Calculated properties

dissociative attachment process e + SnClBr2 → Br⁻ + SnClBr in the gas phase; r²SCAN-D4//ωB97X-D3(BJ) (remark: not checked against measurements); reaction threshold energy from thermochemistry at 0 K: -1.74 eV
a free-standing (111) film of 5 cation layers cut from monoclinic (P21/c) Hf0.5Zr0.5O2, Hf and Zr in alternate planes, with 5 H2O taken up on each face per 49 Å² cell; r²SCAN+rVV10 (remark: not checked against measurements; some molecules are loosely bound and turn easily; sensitive to the arrangement of H); cation layer 1–2 spacing (numbering from the higher-E_vac side): 2.828 angstrom; cation layer 2–3 spacing (numbering from the higher-E_vac side): 2.831 angstrom; cation layer 3–4 spacing (numbering from the higher-E_vac side): 2.830 angstrom; cation layer 4–5 spacing (numbering from the higher-E_vac side): 2.829 angstrom
Ru (0001), bare, reaction MoO2Cl2 → MoO2Cl* + Cl* at a full inhibitor layer of (dimethylamino)trimethylsilane (bound by SiMe3(NMe2) → SiC5H14N* + ½ H2; 1.9 per nm²), 1.57 nm² surface unit cell, gas-phase pressure of 10 Pa; transition-state theory on optB88-vdW//r²SCAN+rVV10 (remark: not checked against measurements; a lower path may exist; from a constrained structure, not a true saddle; the inhibitors move aside, over an unknown barrier; the rate leaves out the wait in a deeper state, so may be far too fast; the top may be a constrained point on the way into the layer; with estimated vibrations); Arrhenius activation energy of the reaction from the adsorbed state at 400 °C: 0.36 eV; lg(k/s⁻¹) for the reaction starting from the adsorbed state, 400 °C: 10.4; lg(k_rev/s⁻¹), T = 400 °C: -2.1; log10 of the reaction probability at 400 °C: -0.7
one N2 molecule on free-standing pristine hexagonal bilayer SiO2; HSE06-D3(BJ) on r²SCAN+rVV10 geometries (remark: r2SCAN+rVV10 missed its lab check on the few such cases measured); E(physisorbed system) − E(clean surface) − E(free adsorbate): -0.118 eV; potential energy at the intrapore minimum (free-gas limit taken as zero): 0.166 eV